DFT results

IrAu3Sr2Ba8O16 (Pmm2, orthorhombic) was studied in HSE06, where its calculated electronic band gap equals 2.0 eV.
spinel Cr2MnS4 was studied in r2SCAN, where its E_f equals -1.1 eV atom⁻¹.
In2O5P (P-1, triclinic) was studied in HSEsol, where its E_f equals -2.0 eV atom⁻¹.
Within PBEsol, YZr2N3 (I4/mmm) is found to have a volume per atom of 13 Å^3/atom.
Within r2SCAN, Ta3Sb (Pm-3n, cubic) is found to have a calculated electronic band gap of 0.0 eV. Experimentally, it has a band gap of 0 eV (A15, a metal, no gap).
Within r2SCAN, ordered Ge0.3125Si0.6875 (P1, triclinic) is found to have a bulk modulus B_0 of 89 GPa.
InSbS3 (Pnma, orthorhombic) was studied in r²SCAN+rVV10, where its volume per atom equals 24 Å^3/atom.
Within r²SCAN+rVV10, CuCd24Be7Se32 (P-43m) is found to have a volume per atom of 25 Å^3/atom.
Within the study of doping limits (r²SCAN, against HSE06's band edges), Sr4Hf3TiO12 (P-1) is found to have an E_pin(p-type) − E_VBM of 1.27 eV.
Within HSE06, CsC2N5 (C2/c) is found to have a calculated electronic band gap of 5.6 eV.
Within r2SCAN, InV2C (P6_3/mmc, hexagonal) is found to have a bulk resistivity at room temperature of 26 micro-ohm cm.
Ir3Ho5 (P6_3/mcm, hexagonal) was studied in r2SCAN, where its mass density equals 12.86 g cm⁻³, its E_compound − E_competing phases equals 47 meV atom⁻¹ and its density of states at the Fermi energy equals 0.54 per eV per atom.
A dilute solid solution of aluminum in GaNb4C2 (Cmcm, orthorhombic) was studied in r2SCAN, where its solution energy of Al equals -0.16 eV, its heat of solution of aluminum at its solubility limit equals 0.32 eV and its Al solute misfit volume ΔV equals 0.9 Å^3.
GaVTiN (P6_3mc, hexagonal) was studied in r2SCAN, where its E_f equals -1.1 eV atom⁻¹.
the Rh2NiTi (001) surface (P4/mmm, tetragonal) (sites: 1) was studied in RPA, on RPBE's structures, where its RPA adsorption energy of H equals -0.56 eV.
the ZnHf2N (150) surface (Cmcm, orthorhombic) was studied in RPBE (remark: on (150), next to Hf and Zn), where its activation barrier E_a for N2(ads) dissociation calculated with the RPBE functional equals 0.59 eV and its RPBE energy of N2 fragments coadsorbed on neighboring sites equals -1.38 eV.